Simulation summary

TaNbMoFe (space group F-43m) by DFT (r2SCAN) -> absolute value of the spin moment μ_S at the Fe site (SOC included) 1.61 μ_B
AcAm3N4 (space group Cmmm) by DFT (r2SCAN) -> absolute value of the spin moment μ_S at the N site (SOC included) 0.30 μ_B, total spin magnetic moment with spin-orbit coupling 17.49 μB per formula unit
SrNiCmO4 (space group I4mm) by r2SCAN+U -> absolute value of the spin moment μ_S at the Ni site (SOC included) 1.19 μ_B, Cm-site μ_spin magnitude (incl. SO coupling) 6.17 μ_B, total spin magnetic moment with spin-orbit coupling 7.83 μB per formula unit
Hf4NbZn5 (space group P4/mmm) by DFT (r2SCAN) -> absolute value of the spin moment μ_S at the Nb site (SOC included) 0.31 μ_B
Ir1 Mn1 Ni6 (space group P4/mmm) by DFT (r2SCAN) -> absolute value of the spin moment μ_S at the Mn site (SOC included) 3.70 μ_B, absolute value of the spin moment μ_S at the Ni site (SOC included) 0.88 μ_B, absolute value of the spin moment μ_S at the Ir site (SOC included) 0.99 μ_B, total spin magnetic moment with spin-orbit coupling 9.69 μB per formula unit
Co1 Ir5 Nb2 (space group Amm2) by DFT (r2SCAN) -> absolute value of the spin moment μ_S at the Co site (SOC included) 1.59 μ_B
Pu7SbBr12 (space group R-3) by r2SCAN+U -> absolute value of the spin moment μ_S at the Pu site (SOC included) 5.29 μ_B, total spin magnetic moment with spin-orbit coupling 40.08 μB per formula unit
Au7 V1 (space group Fm-3m) by DFT (r2SCAN) -> absolute value of the spin moment μ_S at the V site (SOC included) 2.60 μ_B, total spin magnetic moment with spin-orbit coupling 3.15 μB per formula unit